Task: estimate the HSE06 result for C on O's site next to interstitial Cu in alpha-quartz SiO2 (space group P3221) (charge +1, spin 1, about C1 symmetry, nucleus: O with 2 Si at 1.61 to 1.62 Å, 2.7 Å from the atom with the most spin) (remark: the ground state is unsure).
Answer: isotropic part of the ¹⁷O hyperfine tensor -11.6 MHz, anisotropic ¹⁷O hyperfine coupling constant b (A∥ = a + 2b) -2.40 MHz, electric quadrupole interaction constant eQV_zz/h of O-17 -5.10 MHz, asymmetry parameter of the electric-field-gradient (EFG) tensor 0.18, integrated spin magnetization in the atom's Voronoi volume 0.035 electrons and local s-channel spin population (PAW-sphere projection) 0.003 electrons